Simulation summary

Calculations on Al3RhRu2 (Cmmm) with r2SCAN yield an interband ε2 (0.5 eV) of 40, an interband ε2 (0.75 eV) of 15, an interband ε2 (1 eV) of 9.3, an interband ε2 (1.25 eV) of 6.5, an interband ε2 (1.5 eV) of 5.5 and an interband ε2 (2 eV) of 6.1.